According to DFT-r2SCAN, Al on Ga's site next to interstitial N in wurtzite GaN [P63mc] (charge 0, C1 symmetry, local vibrational mode: the highest of 6, mainly a stretch of N-N) has a fraction of the mode's kinetic energy localized on the defect's N atom of 0.55, a modal KE fraction (N neighbor, 1.37 Å from defect N) of 0.44 and a tilt of the defect N atom's oscillation direction away from the c-axis of 89 °.

At the DFT-r2SCAN level, a N$_\text{As}$-Mg$_\text{Ga}$ pair in ZB gallium arsenide (charge -1, C3v symmetry, local vibrational mode: the 2nd highest of 3, mainly a stretch of Mg-N) shows a fraction of the mode's kinetic energy localized on the defect's N atom of 0.84, a fraction of the mode's kinetic energy localized on the defect's Mg atom of 0.14 and an angle of the mode eigenvector to a ⟨111⟩ axis at the defect's nitrogen atom of 2 °.

According to DFT-r2SCAN, Al on Ge's site next to Si on Ge's site in alpha-quartz GeO2 [P3121] (charge -1, C1 symmetry, local vibrational mode: the 10th highest of 11, in a phonon gap) has a squared amplitude of the normalised mass-weighted eigenvector on one O atom at a distance of 1.75 Å from the defect Al of 0.03, a fraction of the mode's kinetic energy localized on the defect's Al atom of 0.03 and a squared amplitude of the normalized mass-weighted eigenvector on a nearby Ge atom (smaller value of 2 such atoms) of 0.02.

According to DFT-r2SCAN, a C$_\text{Al}$-C$_\text{Al}$ pair in sapphire (aluminum oxide) (charge +4, Ci symmetry, local vibrational mode: the 5th highest of 6, mostly of atoms other than the defect's C and C) has a proportion of the vibrational mode's kinetic energy carried by an O neighbour 1.32 Å away from the C of the defect (greatest share of 4 such neighbours) of 0.17, a proportion of the vibrational mode's kinetic energy carried by an O neighbour 1.32 Å away from the C of the defect (2nd greatest share of 4 such neighbours) of 0.17, a proportion of the vibrational mode's kinetic energy carried by an O neighbour 1.32 Å away from the C of the defect (3rd greatest share of 4 such neighbours) of 0.17, an E$_{kin}$(atom)/E$_{kin}$(mode) for O at 1.32 Å from the defect C (rank 4 of 4 such atoms, largest share first) of 0.17, a proportion of the vibrational mode's kinetic energy carried by an O neighbour 1.26 Å away from the C of the defect (greater share of 2 such neighbours) of 0.15 and a mode kinetic energy fraction on O at 1.26 Å from the defect C atom (lower value of 2 such neighbors) of 0.14.

According to DFT-r2SCAN, a C$_\text{Si}$-C$_\text{Si}$ pair in 4H-silicon carbide (4H polytype, charge +1, C1 symmetry, local vibrational mode: the 3rd highest of 5, mostly of atoms other than the defect's C and C, in a phonon gap) has a proportion of the vibrational mode's kinetic energy localised on one carbon atom 1.67 Å from the defect's carbon of 0.20, a proportion of the vibrational mode's kinetic energy localised on one carbon atom 1.69 Å from the defect's carbon of 0.13, a proportion of the vibrational mode's kinetic energy localised on one carbon atom 1.68 Å from the defect's carbon of 0.08 and a squared mass-weighted eigenvector weight on the defect's C having the longer C-C nearest-neighbor distance of 0.03.

At the DFT-r2SCAN level, Be on Ga's site next to a vacancy of O in β-Ga2O3 [C2/m] (charge +1, at a 4-fold site of Ga and a 3-fold site of O, Cs symmetry, local vibrational mode: the highest of 2) shows a fraction of the mode's kinetic energy localized on the defect's Be atom of 0.68, a proportion of the vibrational mode's kinetic energy carried by an O neighbour 1.56 Å away from the Be of the defect (greater share of 2 such neighbours) of 0.14 and a mode kinetic energy fraction on O at 1.56 Å from the defect Be atom (lower value of 2 such neighbors) of 0.13.

According to DFT-r2SCAN, a H$_\text{i}$-Mg$_\text{Al}$ pair in rhombohedral LAO (charge 0, C1 symmetry, local vibrational mode: the 3rd highest of 4, a bend or wag of H across its bond to O) (remark: may depend on the cell's size and k-points) has a fraction of the mode's kinetic energy localized on the defect's H atom of 0.97 and a tilt of the defect H atom's oscillation direction away from the c-axis of 45 °.

At the DFT-r2SCAN level, C on As's site next to Si on Al's site in zinc-blende AlAs [F-43m] (charge 0, C3v symmetry, local vibrational mode: the 3rd highest of 5 found about its light atoms, mostly of atoms other than the defect's Si and C, 2-fold degenerate, in a phonon gap) (remark: further local modes may be missing) shows a proportion of the vibrational mode's kinetic energy carried by an Al neighbour 2.09 Å away from the C of the defect (greatest share of 3 such neighbours) of 0.23, a proportion of the vibrational mode's kinetic energy carried by an Al neighbour 2.09 Å away from the C of the defect (2nd greatest share of 3 such neighbours) of 0.23, a proportion of the vibrational mode's kinetic energy carried by an Al neighbour 2.09 Å away from the C of the defect (3rd greatest share of 3 such neighbours) of 0.23, a squared amplitude of the normalized mass-weighted eigenvector on a nearby As atom (larger value of 2 such atoms) of 0.04, a squared amplitude of the normalized mass-weighted eigenvector on a nearby As atom (smaller value of 2 such atoms) of 0.04 and a fraction of the mode's kinetic energy localized on the defect's Si atom of 0.03.

According to DFT-r2SCAN, W on Hf's site next to interstitial H in HfZrO4 [Pc] (polar orthorhombic phase, Hf and Zr in alternate (001) planes, charge -2, C1 symmetry, local vibrational mode: the highest of 3, mainly a stretch of W-H) has a fraction of the mode's kinetic energy localized on the defect's H atom of 0.99.

At the DFT-r2SCAN level, a H$_\text{i}$-Al$_\text{Mg}$ pair in rocksalt magnesium oxide (charge 0, Cs symmetry, local vibrational mode: the 3rd highest of 4) shows a fraction of the mode's kinetic energy localized on the defect's H atom of 0.95, a squared amplitude of the normalised mass-weighted eigenvector on one O atom at a distance of 1.79 Å from the defect Al of 0.03 and an angle of the mode eigenvector to a ⟨111⟩ axis at the defect's hydrogen atom of 11 °.

According to DFT-r2SCAN, a Si$_\text{N}$-Mg$_\text{Si}$ pair in β-silicon nitride (charge -1, C1 symmetry, local vibrational mode: the 4th highest of 6, mostly of atoms other than the defect's Mg, in a phonon gap) (remark: the structure may be metastable in r2SCAN) has a squared amplitude of the normalised mass-weighted eigenvector on one N atom at a distance of 1.92 Å from the defect Mg of 0.42, a squared amplitude of the normalized mass-weighted eigenvector on a nearby Si atom (larger value of 2 such atoms) of 0.16, a squared amplitude of the normalized mass-weighted eigenvector on a nearby Si atom (smaller value of 2 such atoms) of 0.11, a squared amplitude of the normalised mass-weighted eigenvector on one N atom at a distance of 2.50 Å from the defect Mg of 0.06 and a fraction of the mode's kinetic energy localized on the defect's Mg atom of 0.04.

According to DFT-r2SCAN, a H$_\text{i}$-Zr$_\text{Al}$ pair in wurtzite aluminum nitride (charge -1, Cs symmetry, local vibrational mode: the 3rd highest of 3) has a fraction of the mode's kinetic energy localized on the defect's H atom of 0.95 and a tilt of the defect H atom's oscillation direction away from the c-axis of 12 °.

At the DFT-r2SCAN level, O on S's site next to a vacancy of Mo in 2H-MoS2 [P63/mmc] (2H polytype, at the measured lattice, charge -2, C1 symmetry, local vibrational mode: the only one found about its light atoms) (remark: the structure may be metastable in r2SCAN) shows a fraction of the mode's kinetic energy localized on the defect's O atom of 0.86, a fraction of the mode's kinetic energy on a Mo atom 1.91 Å from the defect's O atom of 0.08, a fraction of the mode's kinetic energy on a Mo atom 2.01 Å from the defect's O atom of 0.03 and a tilt of the defect O atom's oscillation direction away from the c-axis of 40 °.